1. C2/m β-Ga$_{2}$O$_{3}$ with 2.78% F-for-O substitution (1.6×10²¹ dopants per cm³), r2SCAN cell dimensions of the dopant-free crystal, periodic neutral dopants, site 3-fold coordinated by Ga (1 of these tetrahedral), local point group m, spin-orbit effects excluded: r2SCAN meta-GGA (remark: the same calculation in HSE06 missed its lab check; another form is close in energy, and other methods may prefer it) calculated ΔE$_{g}$ on doping (host-like band edges) -0.091 eV
2. Y-doped In$_{2}$O$_{3}$ (Ia-3, 9.5×10²⁰ cm⁻³, 3.12% of In sites substituted), neutral dopant in a periodic supercell, site coordinated by 6 O, undoped r2SCAN lattice parameters, site symmetry 2, without SOC: r2SCAN meta-GGA (remark: the same calculation in HSE06 missed its lab check; another form is close in energy, and other methods may prefer it) calculated ΔE$_{g}$ on doping (host-like band edges) 0.114 eV
3. Ge-substituted 3C-SiC (F-43m) at a doping level of 1.5×10²¹ atoms/cm³ (3.12% of Si lattice positions), neutral dopants on a regular lattice, r2SCAN cell of the dopant-free crystal, SOC off: TASK on r2SCAN geometries (remark: the same calculation in HSE06 missed its lab check) calculated ΔE$_{g}$ on doping (host-like band edges) 0.012 eV
4. C-substituted SiGe (F-43m, Si-site dopant fraction 6.25%, dopant concentration 1.5×10²¹ cm⁻³), ordered alloy phase, periodic dopants in the neutral charge state, undoped r2SCAN lattice vectors, spin-orbit effects omitted: r2SCAN meta-GGA (remark: the same calculation in HSE06 missed its lab check; other states lie between the host-like edges) calculated ΔE$_{g}$ on doping (host-like band edges) 0.015 eV
5. InGaZnO$_{4}$ (R3m) containing 1.4×10²¹ cm⁻³ of Ge_Zn defects (11.1% of Zn sites), crystalline, Ga and Zn in distinct layers, ordered neutral dopants, lattice constants fixed at pristine r2SCAN values, SOC neglected: LAK on r2SCAN geometries (remark: the same calculation in HSE06 missed its lab check) calculated ΔE$_{g}$ on doping (host-like band edges) -0.004 eV
6. SnO2 (P42/mnm) with P on 4.17% of the Sn sites (1.1×10²¹ cm⁻³), periodic array of neutral dopants, at the undoped r2SCAN lattice, no spin-orbit coupling: HSE06 on r2SCAN geometries (remark: this method missed its lab check) calculated ΔE$_{g}$ on doping (host-like band edges) -0.434 eV
7. SiGe (F-43m) with B on 3.7% of the Ge sites (8.7×10²⁰ cm⁻³), ordered alloy, periodic array of neutral dopants, at the undoped r2SCAN lattice, no spin-orbit coupling: HSE06 on r2SCAN geometries (remark: this method missed its lab check) calculated ΔE$_{g}$ on doping (host-like band edges) -0.059 eV
8. Te-doped Si (Fd-3m, 2.3×10²⁰ cm⁻³, 0.463 at.% substitutional Te), neutral dopants on a regular lattice, r2SCAN cell of the dopant-free crystal, SOC off: r2SCAN meta-GGA (remark: not checked against measurements; its carriers are neither clearly free nor bound) calculated ΔE$_{g}$ on doping (host-like band edges) -0.048 eV
9. bulk GaAs (F-43m) in which 3.7% of the arsenic sites are occupied by carbon (impurity density 8.1×10²⁰ cm⁻³), neutral dopants on a regular lattice, r2SCAN cell of the dopant-free crystal, SOC off: r2SCAN meta-GGA (remark: the same calculation in HSE06 missed its lab check) calculated ΔE$_{g}$ on doping (host-like band edges) -0.231 eV
10. Ti-doped ZnO (P63mc, 2.78% of Zn sites substituted, 1.2×10²¹ cm⁻³), neutral dopants on a regular lattice, r2SCAN cell of the dopant-free crystal, SOC off: r2SCAN meta-GGA (remark: the same calculation in HSE06 missed its lab check) calculated ΔE$_{g}$ on doping (host-like band edges) -0.021 eV
11. SiGe (F-43m) with B on 3.12% of the Si sites (7.3×10²⁰ cm⁻³), ordered alloy, periodic array of neutral dopants, at the undoped r2SCAN lattice, no spin-orbit coupling: HSE06 on r2SCAN geometries (remark: this method missed its lab check) calculated ΔE$_{g}$ on doping (host-like band edges) -0.037 eV
12. C2/m β-Ga$_{2}$O$_{3}$ with 5.56% H-for-O substitution (3.2×10²¹ dopants per cm³), r2SCAN cell dimensions of the dopant-free crystal, periodic neutral dopants, site 3-fold coordinated by Ga (1 of these tetrahedral), local point group m, spin-orbit effects excluded: r2SCAN meta-GGA (remark: not checked against measurements; another form is close in energy, and other methods may prefer it; its carriers are neither clearly free nor bound) calculated ΔE$_{g}$ on doping (host-like band edges) 0.512 eV
13. Br-doped ZnO (P63mc, 6.25% of O sites substituted, 2.6×10²¹ cm⁻³), neutral dopants on a regular lattice, r2SCAN cell of the dopant-free crystal, SOC off: LAK on r2SCAN geometries (remark: the same calculation in HSE06 missed its lab check) calculated ΔE$_{g}$ on doping (host-like band edges) -0.013 eV
14. ZnO (space group P6_3mc) doped with 8.8×10²⁰ cm⁻³ of F replacing 2.08% of the O atoms, neutral dopants on a regular lattice, r2SCAN cell of the dopant-free crystal, SOC off: HSE06 on r2SCAN geometries (remark: this method missed its lab check) calculated ΔE$_{g}$ on doping (host-like band edges) -0.124 eV
15. C2/m β-Ga$_{2}$O$_{3}$ with 4.17% Tl-for-Ga substitution (1.6×10²¹ dopants per cm³), neutral impurity under periodic boundary conditions, site surrounded by 6 O, site-symmetry group m (C$_{s}$), cell held at the undoped r2SCAN lattice, without spin-orbit coupling: TASK on r2SCAN geometries (remark: the same calculation in HSE06 missed its lab check) calculated ΔE$_{g}$ on doping (host-like band edges) -0.276 eV
16. 2H-WSe$_{2}$ (space group P63/mmc) with As replacing 1.56% of the Se atoms (5.0×10²⁰ cm⁻³), bulk layered structure, periodically repeated neutral impurities, r2SCAN+rVV10 lattice of the pure host, spin-orbit coupling not included: LAK on r2SCAN+rVV10 geometries (remark: the same calculation in HSE06 missed its lab check) calculated ΔE$_{g}$ on doping (host-like band edges) -0.041 eV
17. 4H-SiC (P63mc) with Sb on 2.08% of the Si sites (1.0×10²¹ cm⁻³), periodic array of neutral dopants, site beside 4 C (hexagonal), at the undoped r2SCAN lattice, site symmetry 3m, no spin-orbit coupling: r2SCAN meta-GGA (remark: the same calculation in HSE06 missed its lab check; another form is close in energy, and other methods may prefer it) calculated ΔE$_{g}$ on doping (host-like band edges) -0.027 eV
18. C2/m β-Ga$_{2}$O$_{3}$ with 4.17% Sc-for-Ga substitution (1.6×10²¹ dopants per cm³), neutral impurity under periodic boundary conditions, site surrounded by 6 O, site-symmetry group m (C$_{s}$), cell held at the undoped r2SCAN lattice, without spin-orbit coupling: LAK on r2SCAN geometries (remark: the same calculation in HSE06 missed its lab check) calculated ΔE$_{g}$ on doping (host-like band edges) 0.159 eV
19. Te-substituted 3C-SiC (F-43m) at a doping level of 1.5×10²¹ atoms/cm³ (3.12% of C lattice positions), neutral dopants on a regular lattice, r2SCAN cell of the dopant-free crystal, SOC off: TASK on r2SCAN geometries (remark: the same calculation in HSE06 missed its lab check) calculated ΔE$_{g}$ on doping (host-like band edges) -0.335 eV
20. R3m InGaZnO$_{4}$ with Ti substituted for 6.25% of the Zn atoms (7.7×10²⁰ cm⁻³), crystalline, Ga and Zn in distinct layers, ordered neutral dopants, lattice constants fixed at pristine r2SCAN values, SOC neglected: r2SCAN meta-GGA (remark: the same calculation in HSE06 missed its lab check) calculated ΔE$_{g}$ on doping (host-like band edges) 0.048 eV
21. R3m InGaZnO$_{4}$ with Si substituted for 4% of the In atoms (4.9×10²⁰ cm⁻³), crystalline, Ga and Zn in distinct layers, ordered neutral dopants, lattice constants fixed at pristine r2SCAN values, SOC neglected: r2SCAN meta-GGA (remark: the same calculation in HSE06 missed its lab check) calculated ΔE$_{g}$ on doping (host-like band edges) -0.049 eV
22. Si3Ge (P-4m2) with Sb on 2.08% of the Ge sites (2.5×10²⁰ cm⁻³), ordered alloy, periodic array of neutral dopants, at the undoped r2SCAN lattice, no spin-orbit coupling: LAK on r2SCAN geometries (remark: the same calculation in HSE06 missed its lab check) calculated ΔE$_{g}$ on doping (host-like band edges) -0.038 eV
23. 2H-WS$_{2}$ (space group P63/mmc) with Ta replacing 3.12% of the W atoms (5.7×10²⁰ cm⁻³), bulk layered structure, periodically repeated neutral impurities, r2SCAN+rVV10 lattice of the pure host, spin-orbit coupling not included: r2SCAN on r2SCAN+rVV10 geometries (remark: the same calculation in HSE06 missed its lab check) calculated ΔE$_{g}$ on doping (host-like band edges) -0.036 eV
24. nitrogen-doped Si$_{3}$Ge (P-4m2) containing 7.5×10²⁰ cm⁻³ of substitutional N_Ge (6.25% of that sublattice), ordered alloy, periodic array of neutral dopants, at the undoped r2SCAN lattice, site symmetry m, no spin-orbit coupling: TASK on r2SCAN geometries (remark: not checked against measurements; another form is close in energy, and other methods may prefer it; other states lie between the host-like edges) calculated ΔE$_{g}$ on doping (host-like band edges) 0.060 eV
25. heavily Sb-doped 4H-SiC (P6_3mc) with 6.25% substitution on the Si sublattice (3.0×10²¹ cm⁻³), periodically repeated neutral dopants, k site coordinated by 4 C, r2SCAN lattice constants of the pristine host, site symmetry 3m, no SOC: r2SCAN meta-GGA (remark: the same calculation in HSE06 missed its lab check; another form is close in energy, and other methods may prefer it) calculated ΔE$_{g}$ on doping (host-like band edges) -0.111 eV
26. Cd-doped ZnO (P63mc, 6.25% of Zn sites substituted, 2.6×10²¹ cm⁻³), neutral dopants on a regular lattice, r2SCAN cell of the dopant-free crystal, SOC off: HSE06 on r2SCAN geometries (remark: this method missed its lab check) calculated ΔE$_{g}$ on doping (host-like band edges) -0.141 eV
27. InGaZnO$_{4}$ (R3m) containing 3.1×10²¹ cm⁻³ of Al_Ga defects (25% of Ga sites), crystalline, Ga and Zn in distinct layers, ordered neutral dopants, lattice constants fixed at pristine r2SCAN values, SOC neglected: r2SCAN meta-GGA (remark: the same calculation in HSE06 missed its lab check) calculated ΔE$_{g}$ on doping (host-like band edges) 0.137 eV
28. bulk SiGe (F-43m) in which 3.12% of the germanium sites are occupied by lead (impurity density 7.3×10²⁰ cm⁻³), ordered alloy phase, periodic dopants in the neutral charge state, undoped r2SCAN lattice vectors, spin-orbit effects omitted: r2SCAN meta-GGA (remark: the same calculation in HSE06 missed its lab check) calculated ΔE$_{g}$ on doping (host-like band edges) -0.048 eV
29. bulk SiGe (F-43m) in which 3.7% of the silicon sites are occupied by tin (impurity density 8.7×10²⁰ cm⁻³), ordered alloy phase, periodic dopants in the neutral charge state, undoped r2SCAN lattice vectors, spin-orbit effects omitted: r2SCAN meta-GGA (remark: the same calculation in HSE06 missed its lab check) calculated ΔE$_{g}$ on doping (host-like band edges) -0.049 eV
30. cubic SiC (3C, F-43m) doped with 4.5×10²⁰ cm⁻³ B (0.926% of the Si sites), neutral dopants on a regular lattice, r2SCAN cell of the dopant-free crystal, SOC off: LAK on r2SCAN geometries (remark: the same calculation in HSE06 missed its lab check) calculated ΔE$_{g}$ on doping (host-like band edges) -0.034 eV
31. Y-doped ZnO (P63mc, 2.78% of Zn sites substituted, 1.2×10²¹ cm⁻³), neutral dopants on a regular lattice, r2SCAN cell of the dopant-free crystal, SOC off: HSE06 on r2SCAN geometries (remark: this method missed its lab check) calculated ΔE$_{g}$ on doping (host-like band edges) -0.079 eV
32. InGaZnO$_{4}$ (R3m) containing 3.1×10²¹ cm⁻³ of Lu_Zn defects (25% of Zn sites), crystalline, Ga and Zn in distinct layers, ordered neutral dopants, lattice constants fixed at pristine r2SCAN values, SOC neglected: TASK on r2SCAN geometries (remark: the same calculation in HSE06 missed its lab check) calculated ΔE$_{g}$ on doping (host-like band edges) 0.408 eV